Computed values

We ran ωB97X-D3(BJ) on the TS of the protolysis Al(CH3)3(g) + HN(CH3)2(g) → Al(N(CH3)2)(CH3)2(g) + CH4(g) (singlet-state reaction) and found that its absolute frequency of the imaginary mode is 1488 cm-1, its aluminum–hydrogen interatomic distance for the additional bond joining the reactants is 1.80 Å, its Al-H Mayer bond order (extra bond between the reactants) is 0.18 and its Hirshfeld fragment charge (first reactant) is -0.03 e.